Ni, FM by DFT (LDA) -> magnetic moment per atom 0.63 μ_B/atom; vs measured: Ni (Fm-3m): saturation moment per atom = 0.606 μB (extrapolated to 0 K)